{"compound": "Al2Ga2SrY", "space_group": "Imm2", "method": "r²SCAN", "formation energy from the elements [eV per atom]": -0.46}
{"compound": "Pt2SiTi3", "space_group": "P4/mmm", "method": "TM", "formation energy from the elements [eV per atom]": -0.82}